First-principles data

At the r2SCAN+rVV10 level, Ge4S7O in P1 shows a formation energy of -0.56 eV/atom.

At the DFT-r2SCAN level, HfTa2VC2 in Pm (on the lattice of TiTa2VC2) shows an average nearest-neighbour interatomic distance of 2.099 Å and a ⟨d⟩ from the Hf site to its 3 NNs of 2.219 Å.

At the DFT-PBEsol level, ScZn2 in P-3m1 shows a V/N of 16.4 Å3/atom.

According to DFT-PBEsol, InGaAl3Sb5 in Imm2 (remark: doubtful) has a low-frequency dielectric constant of 15.7.

According to LMBJ, HgN2 in C2/m has a computed lowest direct bandgap of 1.551 eV.

At the MACE-MPA-0 (machine-learned potential) level, La6As2SbBi2P in C2/m shows an isotropic aggregate V_S of 2.257 km s⁻¹ and a Debye temperature (elastic) of 233.3 K.

According to DFT-r2SCAN, Lu2NS in R3m (at the lattice parameters of Sc2NS) has an average nearest-neighbour interatomic distance of 2.360 Å and a ⟨d⟩ from the Lu site to its 3 NNs of 2.290 Å.

At the LAK level, LuAlWO6 in P312 shows a directional harmonic mean hole mass ⟨1/m_h*⟩⁻¹ of 1.722 m_e.

According to SCAN, AlPtS2 in R-3m has a density of states within about 0.2 eV of the Fermi energy of 0.407 states/eV per atom and a Fermi velocity averaged over the Fermi surface of 4.342 10⁵ m/s.

According to optPBE-vdW, Ga3AlAs2Sb2 in Pmm2 has a B_0 of 50 GPa.

At the RPA@r2SCAN level, Zr2ZnAl in Cmmm (remark: doubtful: it includes the strain energy of another functional's geometry) shows a formation energy of -0.36 eV/atom.

According to DFT-PBEsol, Mg2SnTe3 in P-3m1 has a C33 of 77.80 GPa, a C44 of 33.72 GPa, a Poisson's ratio (Voigt–Reuss–Hill average) of 0.266, an aggregate compressional wave velocity V_P of 3.916 km s⁻¹, an isotropic aggregate V_S of 2.212 km s⁻¹ and a Debye temperature (elastic) of 242.1 K.

According to PET-MAD-S 1.6 (machine-learned potential), NaInSnF6 in P312 has a formation energy of -2.63 eV/atom.

According to DFT-PBEsol, In4AlPAs4 in R3m (uniaxially strained by -3% along [11-20], zero transverse strain) (remark: without LO-TO splitting) has an ω_max(Γ) of 362 cm-1.

According to r2SCAN+D4, CsLiCdO2 in P3m1 (remark: doubtful: it includes the strain energy of another functional's geometry) has a formation energy of -1.42 eV/atom.

At the DFT-r2SCAN level, Rb2Ag2TiSe4 in C222 shows a crystallographic density D_x of 4.730 g/cm3, an average nearest-neighbour interatomic distance of 2.723 Å, a lattice parameter along the a axis of 6.200 Å, a b of 13.80 Å, a c-axis length of 6.159 Å and a ⟨d⟩ from the Rb site to its 18 NNs of 3.970 Å.

According to OFR2, 1T-platinum diselenide in P-3m1 (under +1.5% shear between [11-20] and [0001]) has a computed E_gap of 0.00 eV. In the lab, PtSe2 (1T, P-3m1) shows a band gap of 0.62 eV (film, bilayer, scanning tunneling spectroscopy).

At the MACE-MPA-0 (machine-learned potential) level, MgSc2SiO6 in R-3 shows a formation energy of -3.20 eV/atom.

According to MS-B86bl, Cr2Mn3Al in P4/mmm (+1.5% biaxial strain in the (001) plane) has a density of states within about 0.2 eV of the Fermi energy of 0.443 states/eV per atom, a strain-induced change in total energy of 6.389 meV/atom and a direction-averaged in-plane stress σ_ip (positive for tension) of 6.540 GPa.

At the DFT-PBEsol level, BaMgAg2Ga in Imm2 (remark: without LO-TO splitting) shows an ω_max(Γ) of 217 cm-1.

At the PBEsol+SOC level, WCu2Al in P4/mmm shows a computed E_gap of 0.00 eV.

At the PET-OMAD-S (machine-learned potential) level, In3AlAs4 in P3m1 shows a lattice thermal conductivity (κ_xx + κ_yy + κ_zz)/3 at 300 K of 12.60 W/m·K, a lattice thermal conductivity perpendicular to the c axis at 300 K of 14.09 W/m·K, a κ_L along the c axis at 300 K of 9.631 W/m·K and a Tr(κ_L)/3 at 300 K with zero isotopic mass variance of 12.62 W/m·K.

At the DFT-r2SCAN level, Nb3CN2 in I4/mmm shows a formation energy of -1.03 eV/atom.

According to DFT-HSE06, LaCuGa in Imm2 (on the lattice of LaPdGa) has a density of states within about 0.4 eV of the Fermi energy of 0.441 states/eV per atom.

At the BEEF-vdW level, ZnTe (zinc telluride) in P6422 (+2.4% biaxial strain in (11-20), no Poisson relaxation) shows a strain-induced change in total energy of 9.291 meV/atom and a direction-averaged in-plane stress σ_ip (positive for tension) of 2.256 GPa.

According to WC, CsRb5Au2Br4 in C2/m (remark: doubtful: it includes the strain energy of another functional's geometry) has a mixing energy relative to Rb3AuBr2 and Cs3AuBr2 in the Immm structure of 1.389 meV/atom.

According to DFT-HSE06, BaLaCuS4 in I4mm has a density of states within about 0.2 eV of the Fermi energy of 0.262 states/eV per atom, a Voigt–Reuss–Hill shear modulus of 18.14 GPa, a Young's modulus (Voigt–Reuss–Hill average) of 50.13 GPa, a C11 of 105.0 GPa, a C12 of 58.15 GPa and a C13 of 49.15 GPa.

According to SG4, In5GaP4Sb2 in C222 (+0.5% [010] uniaxial strain) has a lowest ω_opt(Γ) (< 0 if imaginary) of 39.28 cm-1.

According to PET-OMAD-S+D3(BJ) (machine-learned potential), Cu2ZrSe3 in C2/m has a formation energy of -0.71 eV/atom.

According to DFT-PBEsol, RbGaAsH in P3m1 (remark: doubtful) has a mean electronic dielectric constant ε_∞ of 8.575 and a n_avg (long-wavelength limit, mean over directions) of 2.928.

At the HISS level, La4Mg3Ga in R-3m shows a density of states within about 0.2 eV of the Fermi energy of 0.915 states/eV per atom.

At the MACE-MPA-0 (machine-learned potential) level, CaS2 in Immm shows a B_0 of 46 GPa.